Calculated properties

According to PBEsol, Cu₂GaTiS₄ (I-4, tetragonal) has a theoretical bandgap energy of 0.00 eV.
At the PBEsol level, MnFe₃Te₄ (P-42m, tetragonal) (remark: doubtful) shows a magnetocrystalline anisotropy energy (MAE, easy axis positive) of -0.119 meV/atom.
At the r2SCAN+D3(BJ) level, Cu₂Se₃ (R-3m, rhombohedral) shows a theoretical bandgap energy of 0.00 eV.
According to LDA, Ag₃CuRu₂ (Amm2, orthorhombic) has a DOS within ~0.2 eV of EF of 1.351 states/eV per atom and a largest atomic spin magnetic moment of 0.006 μ_B.
According to mBJ, Sn₃HfO₈ (C222, orthorhombic) (on the lattice of Sn3GeO8) has a hole effective mass mh* harmonically averaged over directions of 2.646 m0.
At the LDA level, RbMg₄Bi₃ (P4/mmm, tetragonal) shows an E_f of -0.40 eV per atom.
According to r2SCAN, a sheet of SnMoS4 (+0.8% biaxial strain in its plane) has an ionisation energy of 6.05 eV.
According to r2SCAN, CaTiMnP₂ (I-4m2, tetragonal) (remark: doubtful: it relaxed to a cell whose proportions differ from the given one's by over 8%) has a DOS within ~0.2 eV of EF of 0.367 states/eV per atom, a spin polarization around the Fermi energy of -78.40 % and a largest atomic spin magnetic moment of 3.458 μ_B.
At the r2SCAN level, FrKNaAuTe₂ (P3m1, trigonal) shows an atomic volume of 36.5 Å^3/atom.
According to DD-r2SCANH, Na₂H₄BO₄Cl (P4/nmm, tetragonal) has a theoretical minimum direct energy gap of 9.334 eV.
At the r2SCAN level, ZrVMoN3 (I4mm) (on the lattice of ZrTiMoN3) (remark: doubtful: the cells may be in different spin or electronic states, so their differences needn't come from the stated change) shows a DOS within ~0.2 eV of EF of 0.446 states/eV per atom.
According to r2SCAN+rVV10, GeSbTe₃ (R3m, rhombohedral) (+1.5% biaxial strain in the (0001) plane) has a strain along the (0001) plane normal of -1.528 %.